## Sc5CoIn4 (space group P4/mmm)
r2SCAN results
unscreened Drude plasma energy: 3.74 eV
minimum Drude plasma frequency over polarization directions: 2.62 eV
lowest plasmon energy ħω_pl: 13.06 eV
α_s (opaque sample): 47 %
luminous transmittance of a 10 nm thick film: 25 %
spectral width of the indefinite-permittivity range: 0.00 eV

## AlNbZn2 (space group P4/mmm)
r2SCAN results
distance between the nearest niobium and aluminum atoms: 2.75 Å
nearest-neighbour spacing d(Zn–Zn): 2.75 Å

## GeVY (space group P4/nmm)
r2SCAN results
mean interband ε″ (800–2500 nm): 20

## GeSi (space group P-6m2)
r²SCAN shifted to the HSE06 gap results
n_⊥c (λ = 589 nm): 3.96
refractive index at 589 nm for light polarized along c: 4.25

## AlLa2Mg3Pt2 (space group Cm)
r2SCAN results
elastic constant C11: 114 GPa
elastic constant C12: 51.5 GPa
elastic constant C13: 39.1 GPa
elastic constant C22: 109 GPa
elastic constant C23: 62.6 GPa
elastic constant C33: 94.4 GPa

## MnNbTaW (space group P4mm)
r2SCAN results
plasma frequency: 6.06 eV
rms Fermi velocity ⟨v_F²⟩^(1/2): 6.11 ×10⁵ m/s
ρ·λ: 8.90 ×10⁻¹⁶ Ω m²
minimum plasma frequency: 5.79 eV
largest intraband plasma frequency: 6.19 eV
resistivity × MFP along the best axis: 8.45 ×10⁻¹⁶ Ω m²

## Co8Hf3Ni (space group R3m)
r2SCAN results
partial DOS of Hf 5d states at E_F per eV and Hf atom: 0.52
partial DOS of Co 3d states at E_F per eV and Co atom: 0.79
partial DOS of Ni 3d states at E_F per eV and Ni atom: 0.82

## Ca5CuZn4 (space group P4/mmm)
r2SCAN results
reflectance at 450 nm: 52 %
reflectance at 550 nm: 48 %
reflectance at 633 nm: 50 %
reflectance at 650 nm: 56 %

## AuCu (space group Pm-3m)
r2SCAN results
unscreened Drude plasma energy: 9.02 eV
plasmonic quality factor −ε_1/ε_2 at 633 nm: 1.9
α_s (opaque sample): 19 %
luminous transmittance of a 10 nm thick film: 45 %
mean interband ε″ (800–2500 nm): 3.5

## Fe2Hf3Pd (space group P4/mmm)
r2SCAN results
iron site moment: 1.51 Bohr magnetons
palladium site moment: 0.06 Bohr magnetons

## CuSnTe3Y (space group Cmcm)
r²SCAN+rVV10 results
avg. Bader charge (Y): 1.81 e
avg. Bader charge (Cu): 0.12 e
avg. Bader charge (Sn): 0.84 e
avg. Bader charge (Te): -0.92 e

## Sr2IrCu3Ge4 (space group P-4m2)
r2SCAN results
plasma frequency: 5.03 eV
rms Fermi velocity ⟨v_F²⟩^(1/2): 6.60 ×10⁵ m/s
ρ·λ: 13.6 ×10⁻¹⁶ Ω m²
minimum plasma frequency: 2.74 eV
largest intraband plasma frequency: 5.85 eV
resistivity × MFP along the best axis: 10.2 ×10⁻¹⁶ Ω m²

## EuF6Na3 (space group R-3)
HSE06 results
calculated energy band gap: 5.23 eV

## RuTm3 (space group Pnma)
r2SCAN results
distance between the nearest thulium and ruthenium atoms: 2.66 Å

## CaF4Pd (space group P2_1/c)
HSE06 results
calculated energy band gap: 3.89 eV

## BiInNb6 (space group Pm-3)
r2SCAN results
ΔE_f: -0.04 eV per atom

## ScNi6Sn6 (space group P6/mmm)
r2SCAN results
Re(ε) at 633 nm: 7.2
imaginary dielectric function ε_2(633 nm): 21

## Ir2Y5Zn (space group I4/mcm)
r2SCAN results
resistivity–mean free path product along the worst axis: 26.5 ×10⁻¹⁶ Ω m²

## Cu4Sb (space group I4/m)
r2SCAN results
bulk modulus: 121 GPa

## Y2Fe5B4 (space group Fmmm)
r2SCAN results
elastic constant C44: 123 GPa
elastic constant C55: 116 GPa
elastic constant C66: 59.8 GPa

## As4CoNi (space group P2/m)
r2SCAN results
occupation n_4p per As atom: 3.4
centre of gravity of the occupied As 4p states with respect to the Fermi energy: -3.67 eV

## Mn4S3Se2 (space group C2/m)
r2SCAN results
elastic constant C46: -0.2 GPa

## CrCu2S4 (space group Imma)
HSE06 results
calculated energy band gap: 0.00 eV

## CsO5PuSr2 (space group Immm)
r²SCAN shifted to the HSE06 gap results
long-wavelength refractive index: 1.90
high-frequency dielectric constant: 3.63
refractive index n (λ = 589 nm): 1.94
long-wavelength birefringence: 0.102
birefringence (λ = 589 nm): 0.110
Abbe number V_d: 30